First-principles data

Ir₃Pd (space group I4/mmm, tetragonal) by r2SCAN => ratio of absorption cross-section to particle volume for a small sphere suspended in water at wavelengths of 400 to 700 nm 6.9 μm²/μm³, ratio of absorption cross-section to particle volume for a small sphere suspended in water at wavelengths of 700 to 1350 nm 1.4 μm²/μm³
Rh3PdSn2 (space group Cmmm) by r2SCAN => ratio of absorption cross-section to particle volume for a small sphere suspended in water at wavelengths of 400 to 700 nm 15 μm²/μm³, ratio of absorption cross-section to particle volume for a small sphere suspended in water at wavelengths of 700 to 1350 nm 4.8 μm²/μm³
CaFeP (space group P4/nmm, tetragonal) by r2SCAN+rVV10 => ratio of absorption cross-section to particle volume for a small sphere suspended in water at wavelengths of 400 to 700 nm 17 μm²/μm³, ratio of absorption cross-section to particle volume for a small sphere suspended in water at wavelengths of 700 to 1350 nm 4.0 μm²/μm³
TiPt2Zn2Ga (space group Pmc21) by r2SCAN => ratio of absorption cross-section to particle volume for a small sphere suspended in water at wavelengths of 400 to 700 nm 12 μm²/μm³, ratio of absorption cross-section to particle volume for a small sphere suspended in water at wavelengths of 700 to 1350 nm 4.6 μm²/μm³